Relaxed structures from a DFT study of these cases:
- atomic P on the Rh(111) surface; 1.8 P atoms/nm²
- subsurface interstitial P under the Rh(111) surface; 1.8 P atoms/nm²
- inward diffusion of P at the Rh(111) surface; 1.8 P atoms/nm²
- outward diffusion of P at the Rh(111) surface; 1.8 P atoms/nm²
- the transition state for diffusion of P into the Rh(111) surface; 1.8 P atoms/nm²

They can include metastable forms, forms that only their symmetry keeps from distorting, and reference structures, such as a clean host or a free molecule. Many lattices were held, and may come from another functional. Learned potentials proposed many of the starting structures, and made any amorphous part.

A slab (1 P and 54 Rh atoms), relaxed in rev-vdW-DF2 with the first 18 atoms held:
55
Lattice="8.0755 0 0 -4.0377 6.9936 0 0 0 24.5" pbc="T T F"
Rh 1.346 0.777 5.5
Rh 4.038 0.777 5.5
Rh 6.73 0.777 5.5
Rh 0 3.108 5.5
Rh 2.692 3.108 5.5
Rh 5.384 3.108 5.5
Rh -1.346 5.439 5.5
Rh 1.346 5.439 5.5
Rh 4.038 5.439 5.5
Rh 0 0 7.698
Rh 2.692 0 7.698
Rh 5.384 0 7.698
Rh -1.346 2.331 7.698
Rh 1.346 2.331 7.698
Rh 4.038 2.331 7.698
Rh -2.692 4.662 7.698
Rh 0 4.662 7.698
Rh 2.692 4.662 7.698
Rh 0 1.554 9.874
Rh 2.692 1.554 9.874
Rh 5.384 1.553 9.875
Rh -1.344 3.884 9.878
Rh 1.346 3.886 9.874
Rh 4.036 3.884 9.878
Rh -2.692 6.219 9.878
Rh 0.001 6.217 9.875
Rh 2.69 6.217 9.875
Rh 1.346 0.776 12.086
Rh 4.037 0.777 12.089
Rh 6.73 0.777 12.089
Rh -0.001 3.109 12.086
Rh 2.693 3.109 12.086
Rh 5.384 3.109 12.08
Rh -1.347 5.439 12.08
Rh 1.346 5.439 12.089
Rh 4.038 5.439 12.08
Rh 0.009 0.006 14.271
Rh 2.683 0.006 14.271
Rh 5.384 0 14.267
Rh -1.336 2.336 14.271
Rh 1.346 2.331 14.263
Rh 4.028 2.336 14.271
Rh -2.692 4.662 14.27
Rh 0 4.652 14.271
Rh 2.691 4.652 14.271
Rh 5.384 1.557 16.425
Rh -1.362 3.894 16.42
Rh 4.053 3.894 16.42
Rh -2.692 6.199 16.42
Rh -0.002 6.215 16.425
Rh 2.694 6.215 16.425
Rh -0.069 1.514 16.498
Rh 2.761 1.514 16.497
Rh 1.346 3.965 16.498
P 1.346 2.331 18.048

A slab (1 P and 54 Rh atoms), relaxed in rev-vdW-DF2 with the first 18 atoms held:
55
Lattice="8.0755 0 0 -4.0377 6.9936 0 0 0 24.5" pbc="T T F"
Rh 1.346 0.777 5.5
Rh 4.038 0.777 5.5
Rh 6.73 0.777 5.5
Rh 0 3.108 5.5
Rh 2.692 3.108 5.5
Rh 5.384 3.108 5.5
Rh -1.346 5.439 5.5
Rh 1.346 5.439 5.5
Rh 4.038 5.439 5.5
Rh 0 0 7.698
Rh 2.692 0 7.698
Rh 5.384 0 7.698
Rh -1.346 2.331 7.698
Rh 1.346 2.331 7.698
Rh 4.038 2.331 7.698
Rh -2.692 4.662 7.698
Rh 0 4.662 7.698
Rh 2.692 4.662 7.698
Rh 0 1.554 9.873
Rh 2.688 1.556 9.877
Rh 5.387 1.556 9.877
Rh -1.346 3.885 9.873
Rh 1.346 3.885 9.873
Rh 4.038 3.888 9.878
Rh -2.694 6.215 9.878
Rh 0 6.212 9.877
Rh 2.694 6.215 9.878
Rh 4.038 0.777 12.046
Rh 1.344 0.778 12.089
Rh 6.731 0.778 12.089
Rh 0 3.108 12.084
Rh 2.69 3.109 12.089
Rh 5.385 3.109 12.089
Rh -1.346 5.438 12.089
Rh 1.346 5.437 12.089
Rh 4.038 5.439 12.101
Rh 2.7 0.005 14.248
Rh 5.376 0.005 14.248
Rh 4.038 2.322 14.248
Rh 1.349 2.329 14.273
Rh 6.726 2.329 14.273
Rh 0 4.666 14.273
Rh 2.699 4.667 14.282
Rh 5.376 4.667 14.282
Rh 4.038 6.985 14.282
Rh 0 1.583 16.428
Rh 2.692 1.554 16.407
Rh 5.383 1.554 16.407
Rh -1.321 3.871 16.428
Rh 1.321 3.871 16.428
Rh 0 6.217 16.407
Rh 4.038 3.848 16.524
Rh -2.66 6.235 16.524
Rh 2.66 6.235 16.524
P 4.038 5.439 18.124

A slab (1 P and 54 Rh atoms), relaxed in rev-vdW-DF2 with the first 18 atoms held:
55
Lattice="8.0755 0 0 -4.0377 6.9936 0 0 0 24.5" pbc="T T F"
Rh 1.346 0.777 5.5
Rh 4.038 0.777 5.5
Rh 6.73 0.777 5.5
Rh 0 3.108 5.5
Rh 2.692 3.108 5.5
Rh 5.384 3.108 5.5
Rh -1.346 5.439 5.5
Rh 1.346 5.439 5.5
Rh 4.038 5.439 5.5
Rh 0 0 7.698
Rh 2.692 0 7.698
Rh 5.384 0 7.698
Rh -1.346 2.331 7.698
Rh 1.346 2.331 7.698
Rh 4.038 2.331 7.698
Rh -2.692 4.662 7.698
Rh 0 4.662 7.698
Rh 2.692 4.662 7.698
Rh 0 1.562 9.865
Rh 2.694 1.554 9.875
Rh 5.381 1.554 9.875
Rh -1.349 3.889 9.876
Rh 1.349 3.889 9.876
Rh 4.038 3.884 9.875
Rh -2.692 6.212 9.875
Rh 0 6.215 9.881
Rh 2.692 6.212 9.875
Rh 1.338 0.78 12.058
Rh 4.038 0.778 12.081
Rh 6.738 0.78 12.058
Rh 0 3.099 12.075
Rh 2.69 3.103 12.092
Rh 5.385 3.104 12.092
Rh -1.347 5.439 12.091
Rh 1.347 5.439 12.09
Rh 4.038 5.438 12.091
Rh -1.331 2.331 14.261
Rh 1.332 2.331 14.261
Rh 4.038 2.337 14.269
Rh 0 4.65 14.274
Rh 2.692 4.659 14.284
Rh 5.384 4.659 14.284
Rh -4.037 6.992 14.269
Rh -1.367 6.976 14.272
Rh 1.367 6.976 14.272
P 0 6.851 16.13
Rh 0 1.525 16.419
Rh -1.374 3.887 16.44
Rh 1.374 3.887 16.44
Rh 4.038 3.89 16.447
Rh 2.619 1.62 16.489
Rh 5.457 1.62 16.488
Rh -2.693 6.189 16.483
Rh 2.695 6.189 16.482
Rh 0 5.526 17.774

A slab (1 P and 54 Rh atoms), relaxed in rev-vdW-DF2 with the first 18 atoms held:
55
Lattice="8.0755 0 0 -4.0377 6.9936 0 0 0 24.5" pbc="T T F"
Rh 1.346 0.777 5.5
Rh 4.038 0.777 5.5
Rh 6.73 0.777 5.5
Rh 0 3.108 5.5
Rh 2.692 3.108 5.5
Rh 5.384 3.108 5.5
Rh -1.346 5.439 5.5
Rh 1.346 5.439 5.5
Rh 4.038 5.439 5.5
Rh 0 0 7.698
Rh 2.692 0 7.698
Rh 5.384 0 7.698
Rh -1.346 2.331 7.698
Rh 1.346 2.331 7.698
Rh 4.038 2.331 7.698
Rh -2.692 4.662 7.698
Rh 0 4.662 7.698
Rh 2.692 4.662 7.698
Rh -1.346 3.885 9.849
Rh -0.008 1.539 9.864
Rh 5.391 1.539 9.864
Rh 2.692 1.554 9.894
Rh 1.355 3.9 9.864
Rh 4.028 3.9 9.864
Rh -2.709 6.218 9.864
Rh 0.017 6.218 9.864
Rh 2.692 6.217 9.893
Rh 0.145 3.025 11.987
Rh 5.239 3.025 11.987
Rh -1.346 5.606 11.988
Rh 6.729 0.759 12.143
Rh 1.362 5.449 12.143
Rh 4.022 5.449 12.143
Rh 1.333 0.77 12.154
Rh 4.051 0.77 12.154
Rh 2.692 3.123 12.154
P -1.346 3.885 13.295
Rh 0.013 0.008 14.372
Rh 2.691 0.005 14.375
Rh 5.37 0.008 14.372
Rh 1.349 2.329 14.375
Rh 4.034 2.329 14.375
Rh 2.692 4.647 14.371
Rh 6.729 2.159 14.602
Rh 0.149 4.749 14.601
Rh 5.235 4.748 14.601
Rh 2.692 6.217 16.547
Rh 0.052 1.544 16.648
Rh 5.331 1.544 16.648
Rh 2.692 1.554 16.582
Rh 1.381 3.846 16.647
Rh 4.003 3.846 16.647
Rh -2.675 6.267 16.647
Rh -0.017 6.267 16.647
Rh -1.346 3.885 16.672

A slab (1 P and 54 Rh atoms), relaxed in rev-vdW-DF2 with the first 18 atoms held:
55
Lattice="8.0755 0 0 -4.0377 6.9936 0 0 0 24.5" pbc="T T F"
Rh 1.346 0.777 5.5
Rh 4.038 0.777 5.5
Rh 6.73 0.777 5.5
Rh 0 3.108 5.5
Rh 2.692 3.108 5.5
Rh 5.384 3.108 5.5
Rh -1.346 5.439 5.5
Rh 1.346 5.439 5.5
Rh 4.038 5.439 5.5
Rh 0 0 7.698
Rh 2.692 0 7.698
Rh 5.384 0 7.698
Rh -1.346 2.331 7.698
Rh 1.346 2.331 7.698
Rh 4.038 2.331 7.698
Rh -2.692 4.662 7.698
Rh 0 4.662 7.698
Rh 2.692 4.662 7.698
Rh -0.016 1.564 9.856
Rh 2.692 1.559 9.861
Rh 5.399 1.564 9.856
Rh -1.346 3.887 9.871
Rh 1.348 3.88 9.887
Rh 4.035 3.88 9.887
Rh -2.695 6.217 9.871
Rh 0.003 6.217 9.871
Rh 2.692 6.21 9.886
Rh 1.281 0.751 12.032
Rh 4.103 0.751 12.032
Rh 6.73 0.754 12.11
Rh -0.022 3.09 12.086
Rh 2.692 3.113 12.109
Rh 5.406 3.09 12.086
Rh -1.346 5.418 12.101
Rh 1.35 5.414 12.112
Rh 4.034 5.414 12.112
P 2.692 0.578 13.754
Rh 0.016 4.609 14.249
Rh 5.368 4.609 14.249
Rh 6.73 2.259 14.316
Rh 2.692 4.685 14.313
Rh 1.327 2.341 14.367
Rh 4.057 2.342 14.367
Rh -3.925 6.959 14.371
Rh 1.234 6.959 14.371
Rh -1.346 6.345 15.535
Rh 0.025 1.59 16.52
Rh 5.359 1.59 16.519
Rh -1.346 3.844 16.488
Rh 1.285 4.008 16.495
Rh 4.099 4.008 16.495
Rh 2.692 6.214 16.487
Rh 2.692 1.735 16.641
Rh -3.015 6.312 17.318
Rh 0.324 6.312 17.317

A slab (1 P and 54 Rh atoms), relaxed in rev-vdW-DF2 with the first 18 atoms held:
55
Lattice="8.0755 0 0 -4.0377 6.9936 0 0 0 24.5" pbc="T T F"
Rh 1.346 0.777 5.5
Rh 4.038 0.777 5.5
Rh 6.73 0.777 5.5
Rh 0 3.108 5.5
Rh 2.692 3.108 5.5
Rh 5.384 3.108 5.5
Rh -1.346 5.439 5.5
Rh 1.346 5.439 5.5
Rh 4.038 5.439 5.5
Rh 0 0 7.698
Rh 2.692 0 7.698
Rh 5.384 0 7.698
Rh -1.346 2.331 7.698
Rh 1.346 2.331 7.698
Rh 4.038 2.331 7.698
Rh -2.692 4.662 7.698
Rh 0 4.662 7.698
Rh 2.692 4.662 7.698
Rh -0.002 1.553 9.873
Rh 2.694 1.555 9.875
Rh 5.385 1.553 9.874
Rh -1.345 3.888 9.872
Rh 1.346 3.887 9.871
Rh 4.039 3.886 9.87
Rh -2.693 6.214 9.875
Rh -0.003 6.211 9.872
Rh 2.694 6.213 9.876
Rh 1.342 0.773 12.071
Rh 4.039 0.768 12.068
Rh 6.731 0.768 12.089
Rh -0.006 3.109 12.076
Rh 2.691 3.106 12.078
Rh 5.378 3.104 12.08
Rh -1.381 5.425 12.097
Rh 1.333 5.445 12.088
Rh 4.034 5.421 12.087
Rh -1.352 2.351 14.234
Rh 4.071 2.372 14.229
Rh 2.706 0.025 14.277
Rh 5.401 0.006 14.259
Rh 1.353 2.349 14.264
Rh -0.024 4.667 14.253
Rh 2.702 4.662 14.261
Rh -4.005 6.944 14.26
P -2.546 4.94 14.466
Rh 4.203 3.878 16.315
Rh 0.032 1.576 16.398
Rh 2.724 1.635 16.412
Rh 5.377 1.564 16.393
Rh -1.322 3.935 16.395
Rh 1.274 3.851 16.434
Rh 0.043 6.229 16.428
Rh 2.705 6.372 16.446
Rh -2.684 6.254 16.482
Rh 2.8 4.653 18.188
